compound	space group	system	method	surface energy per unit area [J m-2]
Nb5Co	Cmmm, orthorhombic	(010) surface plane, 13.3 Å thick layer	DFT (r2SCAN)	2.45